amorphous InGaZnO4, In atom (bonded to 6 O; 3.92 Å from the defect) at an O vacancy holding two H (charge 0; as two H on metals; the missing O was bonded to 1 Ga and 2 Zn; nearest metals Zn at 1.5 Å, Zn at 2.7 Å, Zn at 2.8 Å, Zn at 3.5 Å and Ga at 3.5 Å) / LAK on r2SCAN geometries (remark: such values missed their lab check, which had only other elements; a learned potential made the glass; the structure isn't a minimum in HSE06; includes a lasting rearrangement of the glass) / quadrupole coupling C_Q of ¹¹⁵In: 262 MHz
GaN (wurtzite), Sc content 41.7% of cation sites, film orientation (0001), +1% biaxial strain, Ga28Sc20N48 simulation cell, one quasi-random structure / HSE06 on r2SCAN+rVV10 geometries (remark: this method missed its lab check) / calculated band gap (counting any defect levels): 3.65 eV
gaseous OAc, name: the neutral radical of the acetato ligand / binary-encounter-Bethe (BEB) theory on Hartree-Fock orbitals with an ωB97M-V threshold (remark: not checked against measurements) / total electron-impact ionization cross section at 100 eV: 6.52 Å² / total electron-impact ionization cross section at 200 eV: 5.60 Å² / total electron-impact ionization cross section at 500 eV: 3.49 Å² / total electron-impact ionization cross section at 1000 eV: 2.17 Å²
gaseous Ta(NtBu)(NEt2)3⁺, doublet, cation of: (tert-butylimido)tris(diethylamido)tantalum (TBTDET) / ωB97X-D3(BJ) / shortest Ta-N distance (center to ligand): 1.765 Å / longest Ta-N distance (center to ligand): 2.160 Å / smallest N-Ta-N angle: 99 degrees / largest N-Ta-N angle: 117 degrees